[HSE06 with spin-orbit coupling where it matters, at 300 K] B3 BeTe: hole density-of-states effective mass (HSE06) = 0.63 m_0
[r2SCAN] BeO4Rb2Si(110) (F-43m, no. 216): E_vac − E_VBM = 3.3 eV
[the study of doping limits (r2SCAN, against HSE06's band edges)] pre-perovskite O3PbTi: n-type Fermi-level limit below E_C = 0.34 eV, p-type Fermi level limit above E_v = 0.88 eV
[r2SCAN] alpha-LiFeO2-type InLiO2(100): E_vac − E_VBM = 5.6 eV
[r2SCAN] BCHf2 (Cmcm, no. 63): volume per atom = 13 Å^3/atom
[r2SCAN+rVV10] Tl2Ti4O9 (C2/m): ρ_calc = 6.03 g/cm^3, E_hull (compound itself excluded from the hull) = 3 meV per atom, crystal binding energy relative to isolated atoms = 6.21 eV/atom
[HSE06] Ga8O28OsTi7 (P1, no. 1): calculated E_gap = 2.6 eV
[HSE06] Bi2MgO6Pt (P21/c, no. 14): total magnetic moment per atom = 0.0 μ_B/atom
[HSE06] Cd3Na14O20Sb4 (P1, no. 1): calculated E_gap = 3.5 eV
[PBEsol] B12Hg2Sc7 (P-3m1, no. 164): shear elastic modulus = 91 GPa, Young modulus = 229 GPa
[r2SCAN+D4] AlCuP2Se6 (R3, no. 146): enthalpy of formation = -0.4 eV/atom
[r2SCAN] Al3Ge3HNa4O12 (P-43n, no. 218): bulk modulus B_0 = 45 GPa
[r2SCAN+rVV10] F12ILiO4Zn6 (Pmmm, no. 47): ρ_calc = 5.00 g/cm^3, E_hull (compound itself excluded from the hull) = 72 meV per atom, crystal binding energy relative to isolated atoms = 3.60 eV/atom
[PBEsol] CuHf (P4/nmm, no. 129): bulk modulus B_0 = 140 GPa
[r2SCAN] Pt2Ta (Pnma, no. 62): bulk modulus B_0 = 262 GPa
[r2SCAN+rVV10] Ca2HgSn (Fm-3m, no. 225): enthalpy of formation = -0.8 eV/atom
[G0W0@r2SCAN] CsO2Sc (P63/mmc, no. 194): calculated electronic energy gap E_g in the G0W0 approximation = 4.47 eV
[r2SCAN] NiS5Sc6 (C2/m, no. 12): bulk modulus B_0 = 90 GPa
[r2SCAN+rVV10] GaNaO6Ti2 (Cmcm, no. 63): enthalpy of formation = -2.8 eV/atom
[LDA against the same mixture relaxed again] Sr15LaBiCr15O64 (P-4), compare: mixture: LDA energy relative to the mixture of competing phases = 28 meV per atom
[PBEsol] LaIr3B (P-6m2): enthalpy of formation = -0.5 eV/atom
[r2SCAN] IrRh3 (P63/mmc, no. 194): volume per atom = 14 Å^3/atom
[r2SCAN+rVV10] AgAsS2 (P-1), no spin: ρ_calc = 4.61 g/cm^3, crystal binding energy relative to isolated atoms = 3.24 eV/atom; vs expt.: AgAsS2 (smithite, C2/c): density = 4.88 g/cm³
[HSE06, with the vacuum from r2SCAN+rVV10] FNb3O7(100) (Cmmm, no. 65): ionisation energy calculated with HSE06 = 8.32 eV, E_vac − E_CBM (HSE06, most stable face) = 5.34 eV
[band alignment (HSE06, as a correction to r2SCAN+rVV10)] Br3ITa(001) (C2/m, no. 12), against: TiO2: ΔE_c vs rutile TiO2 (HSE06, most stable face) = 0.22 eV, hole barrier height from rutile TiO2 (HSE06) = -1.81 eV, lowest energy barrier for charge injection from rutile-phase TiO2 with the HSE06 hybrid functional = -1.81 eV
[r2SCAN+rVV10] Cd6SnSe8 (F-43m): volume per atom = 28 Å^3/atom
[r2SCAN+rVV10] I2SnSr3 (Immm, no. 71): enthalpy of formation = -1.3 eV/atom
[r2SCANh] Mg11BeSnSi11As24 (P1): calculated E_gap = 1.8 eV
[r2SCAN+U] Fe2O8Ti3 (P43212, no. 96): enthalpy of formation = -2.7 eV/atom
[HSE06] O10PtSi4Sr (P4/ncc, no. 130): calculated E_gap = 5.0 eV
[HSE06] KMgZrF7 (P21/c): calculated minimum direct band gap = 8.43 eV
[HSE06] LiZn2InTe4 (I-4): calculated minimum direct band gap = 1.85 eV, ρ_calc = 5.14 g/cm^3, E_hull (compound itself excluded from the hull) = 7 meV per atom